DFT-LDA gives an Al atom occupying a Hg lattice site (Al_{Hg}) (site 3 of 3) in Hg4Ca3Sr3 (space group Amm2) (dopant: Al, 25%) a mean density of states in a window of roughly ±0.4 eV centred on EF of 0.926 states/eV per atom.

GGA-PBEsol gives Sn4Pd4TiZr3 (space group P-43m) an electron effective mass m* of 0.59 mₑ.

GGA-PBE gives a neutral C-site vacancy (V_{C}) (next to 3 Hf and 1 Si) in HfSiC2 (space group R3m) (supercell of 28 atoms) a mean outward displacement of first-shell atoms from the defect site of -0.017 Å and a largest displacement of a host atom of 0.218 Å.

HSE06@PBE predicts that a 2D slab of BiSbSeTe2 (space group R3m) (thickness of 3 layers) has a theoretical band gap Eg of 0.48 eV.

PET-OMat-S (machine-learned potential) gives VTa4C5 (space group Immm) (remark: without LO-TO splitting) a highest optical phonon frequency at Γ of 675 cm-1.

PBE+D3(BJ) gives an As atom occupying a Se lattice site (As_{Se}) (site 1 of 3) in SnHf2Se6 (space group P-3m1) (1/24 substitution) (remark: doubtful) a total spin magnetic moment of the cell of 0.329 μ_B and a maximum spin magnetic moment on a single atom of 0.046 μ_B.

GGA-PBE gives the (101) surface of Co2B (space group I4/mcm) (6.5 Å film) a work function φ of 4.66 eV.

r²SCAN predicts that a 2D slab of W3MoS8 (space group R3m) (1L nanosheet) has an IP of 5.99 eV.

rev-vdW-DF2 gives a 2D slab of TiHfS2Se2 (space group Pm) (thickness of 2 layers) a cleavage energy Ecl of 0.38 J/m2.

r²SCAN predicts that the (111) facet of Ag3Ni (space group Pm-3m) (film 11.3 angstroms in thickness) (remark: doubtful: it includes the strain energy of another functional's geometry) has a surface energy per unit area of 1.05 J/m2.

GGA-PBE gives the (100) facet of MnP-type nickel monosilicide (space group Pnma) (film 7.8 angstroms in thickness) a surface energy per unit area of 2.09 J/m2.

PET-OMAD-S (machine-learned potential) gives a neutral N-site vacancy (V_{N}) (next to 2 Hf and 4 Ti) in TiHf3C2N2 (space group P4mm) (32-atom supercell, elemental reference states) an energy of formation of 3.16 eV.